First-principles data

With PBEsol, we obtain for a (100)-oriented surface of Nb₆PtGa (I4/mmm, no. 139) (9.5 Å slab) an electron work function of 4.7 eV. Calculations on the (100) surface of ScNb2Si2 (P4/mbm) (13.7 Å film) with HISS yield an electron work function of 3.8 eV. Calculations on a (100)-oriented surface of V₇W₂Mo₂ (C2/m, no. 12) (16.2 Å slab) with HSE03 yield an electron work function of 3.4 eV. Calculations on a slab cut parallel to the (001) plane of Pt₅Ni₄ (~8 Å thick ({210} of the parent cubic lattice), outermost Ni replaced by Ir) with MVS (remark: doubtful) yield an electron work function of 4.9 eV. With r²SCAN, we obtain for a (100)-oriented surface of Sc₄CS₃ (I4/mmm, no. 139) (10.1 Å slab) an electron work function of 2.8 eV. With r²SCAN, we obtain for a (010)-oriented surface of Ni₅In₃Sn₂ (Cmcm, no. 63) (12.7 Å slab) an electron work function of 4.6 eV. Calculations on a (101)-oriented surface of Zr₂Sn (I4/mcm, no. 140) (8.7 Å slab) with r²SCAN yield an electron work function of 3.6 eV. Calculations on a slab cut parallel to the (100) plane of SrPd₂InSn (~9 Å thick, indexed on the ordered crystal's axes, outermost Sn replaced by Ge) with HSE06 yield an electron work function of 3.6 eV. Calculations on a (110)-oriented surface of NiAlGe (F4̄3m, no. 216) (3.9 Å slab) with SG4 (remark: doubtful) yield an electron work function of 4.6 eV. Calculations on a (110)-oriented surface of Si₂C (I4₁/amd, no. 141) (8.0 Å slab) with BLYP yield an electron work function of 4.7 eV. With r²SCAN, we obtain for a (001)-oriented surface of MgRhZn (I4/mmm, no. 139) (20.4 Å slab) an electron work function of 3.8 eV. With GAM, we obtain for the (001) surface of TiGe (Cmcm) (9.2 Å film) an electron work function of 3.7 eV. Calculations on a (0001)-oriented surface of Sc₄HfAl₂ (R3̄m, no. 166) (14.5 Å slab) with PBEsol yield an electron work function of 2.9 eV. With HSE12s, we obtain for a (010)-oriented surface of Nb₅V (C2/m, no. 12) (13.6 Å slab) an electron work function of 4.7 eV. With N12, we obtain for a (100)-oriented surface of Zr₅FePt₂ (Pbam, no. 55) (7.2 Å slab) an electron work function of 2.8 eV. With r²SCAN, we obtain for a (101̄0)-oriented surface of TiRuP (P6̄2m, no. 189) (5.4 Å slab) an electron work function of 4.0 eV. Calculations on a (101)-oriented surface of Zr₄RuRh (P4/mmm, no. 123) (9.4 Å slab) with PBEsol yield an electron work function of 3.1 eV. Calculations on a (010)-oriented surface of Y₃GeTe₂ (C2/m, no. 12) (12.7 Å slab) with r²SCAN yield an electron work function of 3.3 eV. With SG4, we obtain for a (100)-oriented surface of Sc₂SnO₂ (I4/mmm, no. 139) (3.6 Å slab) an electron work function of 4.5 eV. With HSE06, we obtain for a (110)-oriented surface of IrNiCu₂ (P4mm, no. 99) (7.4 Å slab) an electron work function of 4.8 eV. With PBEsol, we obtain for a (101̄1)-oriented surface of Au₃Ag₂In₃ (P6₃/mcm, no. 193) (11.0 Å slab) an electron work function of 4.4 eV. With vdW-DF-cx, we obtain for a (100)-oriented surface of CaY₂As₂ (P4/mbm, no. 127) (11.6 Å slab) an electron work function of 3.0 eV. With HSE06, we obtain for a (100)-oriented surface of CaLa₂Ni₂ (Cmmm, no. 65) (6.2 Å slab) an electron work function of 2.8 eV. Calculations on the (010) surface of Ca6O5F (C2/m) (15.2 Å film) with HSE06 yield an electron work function of 3.0 eV.